{"formula": "Ir1 O2", "sg": "Pa-3", "case": "Br on the O site, 12.5% Br substitution", "xc": "r2SCAN+SOC", "electronic density of states near the Fermi level (within about 0.4 eV) [states/eV per atom]": 0.594}
{"formula": "HfZr5N3", "sg": "Cmmm", "xc": "r²SCAN", "electronic density of states near the Fermi level (within about 0.4 eV) [states/eV per atom]": 0.446}
{"formula": "Bi1 In1 Mg14", "sg": "P4/mmm", "case": "neutral vacant Mg site (site 1 of 5), supercell size: 32 atoms", "xc": "HSEsol", "electronic density of states near the Fermi level (within about 0.4 eV) [states/eV per atom]": 0.340}
{"formula": "Hf3 N6 Ti1 Zr2", "sg": "P-3m1", "case": "P on the N site (site 3 of 3), 1 out of 24", "xc": "HSE", "electronic density of states near the Fermi level (within about 0.4 eV) [states/eV per atom]": 0.271}
{"formula": "C12 Nb7 P2 Ta7 V7", "sg": "R3", "case": "dopants on mutually distant sites", "xc": "HSE12s+SOC", "electronic density of states near the Fermi level (within about 0.4 eV) [states/eV per atom]": 0.380}
{"formula": "Ga1 In2 Mg7", "sg": "P3m1", "case": "neutral vacant Mg site (next to 3 Ga, 3 In and 8 Mg), supercell size: 40 atoms", "xc": "GGA-PBEsol", "electronic density of states near the Fermi level (within about 0.4 eV) [states/eV per atom]": 0.361}
{"formula": "Nb10 Si7", "sg": "P-31m", "case": "neutral vacant Nb site (site 2 of 3), supercell size: 34 atoms", "xc": "r²SCAN", "remark": "doubtful: the average over energy may be far from the value at the Fermi level itself, and can even change the other way", "electronic density of states near the Fermi level (within about 0.4 eV) [states/eV per atom]": 0.474}
{"formula": "rock-salt ZrC", "sg": "Fm-3m", "case": "Nb substituting for Zr, 1 in 16", "xc": "r2SCAN+SOC", "electronic density of states near the Fermi level (within about 0.4 eV) [states/eV per atom]": 0.150}